DFT results

Q: What does DFT (PBEsol) give for 4H-barium manganite [P63/mmc] ((11-20) in-plane biaxial strain of +3%) (remark: not the ground state)?
A: The unit-cell parameter a is 5.719 Å, the unit cell dimension c is 9.459 Å, the density is 6.103 g/cm3, the average nearest-neighbor distance is 2.095 Å, the minimum first-shell coordination distance d_min of Mn is 1.911 Å and the d_max from Mn to its first coordination shell is 1.983 Å.
When unstrained BaMnO3 (β, hexagonal, P63/mmc) is measured, a = 5.669, c = 9.375 Å (X-ray diffraction) and the density is 6.11 g/cm³ (X-ray density).

Q: What does PBE+D3(BJ) give for Sn2PtTe3S2Se [P3m1]?
A: The unit-cell parameter a is 3.929 Å, the unit cell dimension c is 16.41 Å, the density is 7.254 g/cm3 and the average nearest-neighbor distance is 2.717 Å.